Calculated properties

We ran DFT (PBEsol) on a single Co adatom on Ru(0001) with Ge in a quarter of its top layer (remark: the same calculation in r2SCAN+rVV10 missed its lab check on metal adatoms; the added element's arrangement is assumed) and found that its adsorption energy relative to the free atom (negative = bound) is -4.411 eV.

When an adsorbed Ag monomer on compressively strained Mo(110) (3%, biaxial) is calculated with RPBE (remark: the same calculation in r2SCAN+rVV10 missed its lab check on metal adatoms), the adsorption energy relative to the free atom (negative = bound) is -2.265 eV.